Computed values

4H-SiC(0001), with one H on each top Si atom, after replacing 9.2 H per nm² by F, removal of one surface atom as SiF4(g), 0.98 nm² cell by rev-vdW-DF2//r2SCAN+rVV10 (remark: not checked against measurements; a rebuilt layer, which a real surface needn't reach; an upper bound; on the hexagonally stacked one of this polytype's two terraces) → energy of removal at the most favourable site found, using surface ligands where any are needed 8.69 eV
amorphous InGaZnO4 generated with a cooling rate of 270 K/ps, In atom (bonded to 4 O; 3.57 Å from the defect) at an O vacancy (charge +2; the missing O was bonded to 2 In, 1 Ga and 1 Zn; nearest metals In at 2.3 Å, Zn at 2.5 Å, In at 3.0 Å, Ga at 3.3 Å and Ga at 3.4 Å) by LAK on r2SCAN geometries (remark: such values missed their lab check, which had only other elements; a learned potential made the glass; includes a lasting rearrangement of the glass) → ¹¹⁵In C_Q -125 MHz
GaN:B (8.33 cat%), layered hexagonal structure with the layers fixed flat, epitaxially strained to the (0001) plane of the wurtzite phase at -2% biaxial strain, single Ga44B4N48 SQS by LDA (remark: the same calculation in HSE06 missed its lab check) → theoretical energy gap (counting any defect levels) 2.16 eV
alpha-quartz SiO2 in P3221, Au on Si's site, net spin 1 μB at charge 0 and 0 μB at charge -1 by r2SCAN + one-dimensional multiphonon theory with HSE06 coupling (remark: from an extrapolated curve; other routes probably dominate; depends on where the coupling is taken; such values missed their lab check badly, and real capture can be far faster) → direct NMP hole capture cross section, 300 K, charge state -1 3.2e-15 cm²
gaseous SiH(NCMe), name: (acetonitrile)hydridosilicon by ωB97M-V//ωB97X-D3(BJ) (remark: not checked against measurements) → adiabatic ionization potential 6.03 eV
reaction Pt(CH3)2(cod)* → Pt(CH2)(CH3)(cod)* + H* on Si-terminated PtSi(011) (axes b < a < c), cod: 1,5-cyclooctadiene by RPBE//rev-vdW-DF2 (remark: it probably has a faster way to split) → activation energy (E_a) relative to the adsorbed reactant state 1.26 eV, transition-state energy relative to the gas-phase reactant 1.03 eV
h-BN, Li-on-B substitution by HSE06 → maximum stable charge state 0.00 e, lowest value of q among the stable charge states -2 e
amorphous In-Zn oxide (In:Zn = 1:2), O atom (bonded to 3 In and 1 Zn; 3.23 Å from the defect) at an O vacancy (charge 0; the missing O was bonded to 2 In and 2 Zn; nearest metals Zn at 1.7 Å, In at 1.8 Å, In at 2.1 Å, Zn at 2.9 Å and Zn at 3.5 Å) by r2SCAN (remark: such values missed their lab check; a learned potential made the glass; it may ionize in a larger cell; the sign means little, as η is near 1) → oxygen-17 quadrupolar coupling C_Q -2.38 MHz, quadrupolar asymmetry parameter η_Q 0.99
monoclinic-phase HfO2(-111) without adsorbates, one impact of a neutral 35 eV Ar atom, incidence ⊥ surface, O 0.80 Å off the incident axis at depth 1.2 Å, Hf 1.59 Å off it at depth 1.2 Å, slab T = 0 K, depth from the top host atom (+ below, − above) by r2SCAN molecular dynamics (remark: one trajectory, not a mean) → E_k(slab) after 40.1 fs 14.53 eV, E_k(slab) after 79.4 fs 11.80 eV, E_k(slab) after 119.8 fs 10.94 eV, E_k(slab) after 175.9 fs 12.38 eV, E_k(slab) after 211.9 fs 12.14 eV, E_k(slab) after 253.9 fs 13.54 eV
CH3CH2CH2* → CH3CHCH2* + H* on Co(0001) by RPBE//rev-vdW-DF2 (remark: not checked against measurements) → Δ_rE for separately adsorbed species -0.23 eV
cubic Y2O3 in Ia-3, F on O's site, charge 0, spin 1/2, about C1 symmetry, nucleus: O with 4 Y at 2.21 to 2.29 Å, 2.21 Å from the atom with the most spin by HSE06 (remark: this charge is never the stable one) → p-projected spin magnetization within the atom's PAW sphere 0.013 electrons
the reaction Ta(CH3O)3N* + H* → Ta(CH3O)2N* + CH3OH* on N-terminated ε-TaN(10-11) by optB88-vdW//rev-vdW-DF2 (remark: the same calculation in rev-vdW-DF2 missed its lab check; the saddle is only one stage's, and another may be higher; DFT didn't follow the whole path) → activation energy relative to the separately adsorbed reactants 2.18 eV
electron-induced heterolytic dissociation Fe(CO)(NO) → Fe(NO)⁻ + CO⁺ in the gas phase by r2SCAN-D4//ωB97X-D3(BJ) (remark: not checked against measurements) → thermodynamic threshold (T = 0 K) 14.57 eV
gas-phase cleavage of the parent ion WCl3Br⁺ into the fragment ion WCl2Br⁺ and atomic Cl by ωB97M-V//ωB97X-D3(BJ) (remark: not checked against measurements; a ground state's spin is unsure) → ΔE_diss(0 K) 3.85 eV
an O vacancy near the interface of amorphous HfO2 on monolayer WSe2, 3.5 Å into the amorphous HfO2 from interface 2, at a site bonded to 4 Hf, Fermi level at the VBM of monolayer WSe2, against O2 molecules by r2SCAN+rVV10 (remark: one site in one model; a lower structure may be missing; not checked against measurements) → defect formation energy in charge state +2 2.82 eV
clean GaAs(001)-β2(2×4), strained by +3.0% in its plane, reaction 2 As (top layer) → As2(g) + a dimer vacancy (desorption of a group V dimer) at the two atoms of one dimer (bare As and bare As), the dimer is a top one, 2.71 nm² cell by r2SCAN+rVV10 (remark: not checked against measurements; for the first to leave a perfect terrace) → reaction energy to the separated products 3.56 eV
Si0.5Ge0.5(100)-(2×1), with one H on each dimer atom, etch step (*Ge)(*Si)Si(OH)2 + H2O(g) → (*Si)Si(OH)3 + *GeH (H2O breaking the Si-Ge back bond; once the site has reacted with 1 H2O), at the Si that starts bonded to O at 1.64, O at 1.65, Si at 2.36 and Ge at 2.40 Å, whose 2.40 Å bond breaks, 1.22 nm² cell by r2SCAN+rVV10 (remark: one random arrangement of the alloy; so low a frequency is only rough) → TS imaginary frequency (lower bound) 63 cm-1
single gas-phase pair of neutral Ar and Re atoms, state: lowest found, ratio: interaction energy / unscreened nuclear repulsion energy by scalar-relativistic r2SCAN (remark: not checked against measurements; lacks spin-orbit coupling, which matters here) → V(r)/[Z₁Z₂e²/(4πε₀r)] at a separation of 2.8 Å 4.7e-05, V(r)/[Z₁Z₂e²/(4πε₀r)] at a separation of 3 Å 3e-05, V(r)/[Z₁Z₂e²/(4πε₀r)] at a separation of 3.25 Å 1.65e-05, V(r)/[Z₁Z₂e²/(4πε₀r)] at a separation of 3.5 Å 8.34e-06
AlSb in F-43m, Shockley partial with its Burgers vector at 30° to the dislocation line, Burgers vector 1/6⟨112⟩, line along ⟨110⟩, glide plane (111), core structure: glide set, with its core atoms paired along the line, dipole array with cores 21 Å apart by dielectric-dependent r2SCAN hybrid on r2SCAN geometries (remark: the same calculation in HSE06 missed its lab check) → energy of the highest occupied state above the bulk valence band maximum, taken over both cores, for a bulk band gap of 1.92 eV 0.14 eV, E_LUMO − E_VBM(bulk), lowest over both cores (bulk E_g = 1.92 eV) 1.39 eV
ion-pair production in the gas phase (e + SnF3I → SnF2I⁺ + F⁻ + e) by B2GP-PLYP-D3(BJ)//ωB97X-D3(BJ) (remark: not checked against measurements) → thermodynamic threshold (T = 0 K) 10.05 eV
Al8Mo3 in C2/m, antisite Al on the Mo sublattice, Mo (2a) site, unit cell with β = 101° by r2SCAN + defect scattering theory (remark: not checked against measurements; only the initial slope, as a whole at.% may add far less; may not be converged with the cell's size) → average residual resistivity per at.% over crystal directions, dilute limit 19400 μΩ cm per at.%, residual resistivity increase per at.% of defects along [100], dilute limit 14300 μΩ cm per at.%, Δρ_0,b/c in the dilute limit 25300 μΩ cm per at.%, c-axis residual resistivity per atomic percent in the dilute limit 18300 μΩ cm per at.%
Si in Fd-3m, ordered alloy with Bi substituting for 1 of 16 Si atoms, Si15Bi (F-43m), uncharged cell, pure shear stress on (111) along [11-2], other stresses zero by PBEsol → shear stress (true) at 1.4% applied shear strain 0.46 GPa, shear stress (true) at 3.5% applied shear strain 1.06 GPa, shear stress (true) at 7% applied shear strain 1.84 GPa, shear stress (true) at 10.5% applied shear strain 2.46 GPa, shear stress (true) at 14% applied shear strain 3.28 GPa, shear stress (true) at 17.5% applied shear strain 4.09 GPa
Al(CH3CH(CH2)CH3)3(ad) + IrCl(CO)3(ad) → Al(CH3CH(CH2)CH3)3Cl(ad) + Ir(CO)3(ad) on IrAl(110) (Al/Ir-terminated) by harmonic transition-state theory on rev-vdW-DF2 (remark: this method missed its lab check on barriers; a bond is so stretched that an adsorbate may be little more than its pieces; only an estimate, as no saddle converged) → log10 of the reverse rate coefficient in s⁻¹ per surface site at 300 °C, for unit coverages of the reacting species 6.8
AlH(CH3)* → AlH* + CH3* on Al/Co-terminated CoAl(110) by RPBE//rev-vdW-DF2 (remark: this method puts whole depositions too far uphill) → Δ_rE for separately adsorbed species 0.94 eV